At the r2SCAN molecular dynamics level, one impact of a neutral 50 eV Ar atom on p(2×2) asymmetric-dimer model of clean Si(100) (0° incidence, line of flight 1.31 Å from Si located 0.7 Å under the top and 0.90 Å from Si located 1.4 Å under the top, surface temperature 0 K, depths relative to the host's highest atom, below positive) (remark: the slab is thin for this impact; one trajectory, not a mean) shows a projectile depth position (t = 24.4 fs) of 0.52 angstrom, a projectile depth position (t = 33.5 fs) of 1.04 angstrom, a projectile depth position (t = 91.1 fs) of 2.66 angstrom, a projectile depth position (t = 193.7 fs) of 1.48 angstrom, a projectile depth position (t = 244.7 fs) of 0.25 angstrom and a projectile depth position (t = 307.7 fs) of -1.58 angstrom.
At the LAK on r2SCAN geometries level, an O atom (bonded to 2 In and 1 Ga; 2.57 Å from the defect) at an O vacancy with one H 5.5 Å away (charge +1; as H on metal; the missing O was bonded to 1 In and 2 Ga; the metals nearest to the vacant site are Ga at 1.8 Å, Ga at 2.1 Å, In at 2.3 Å, Ga at 2.8 Å and Ga at 3.3 Å) in amorphous indium gallium zinc oxide with an atomic ratio of In:Ga:Zn = 2:3:1 (remark: such values missed their lab check; a learned potential made the glass) shows a C_Q(¹⁷O) of 3.69 MHz.